r²SCAN+rVV10 gives pseudomorphic Ag/Zr(0001) (2-layer film) (remark: the slab's magnetism may be an artefact) a workfunction of 4.27 eV, a shortest distance between the first layer and substrate Zr atoms of 2.98 Å, a top-layer spin magnetic moment per atom (Hirshfeld, absolute value) of 0.00 μ_B and a d-band center of the top layer relative to the Fermi level of -4.07 eV.

rev-vdW-DF2 predicts that an adlayer of TiCp on Si-terminated C54-TiSi2(111) (1.82 nm² cell) has a work function at an adsorbate density of 2.2 nm⁻² of 4.11 eV, a mean Bader partial charge summed over each adsorbate, at 2.2 adsorbates per square nanometer of 0.75 e, a work function at an adsorbate density of 2.8 nm⁻² of 4.10 eV, a mean Bader partial charge summed over each adsorbate, at 2.8 adsorbates per square nanometer of 0.72 e, a work function at an adsorbate density of 3.3 nm⁻² of 4.08 eV and a mean Bader partial charge summed over each adsorbate, at 3.3 adsorbates per square nanometer of 0.70 e.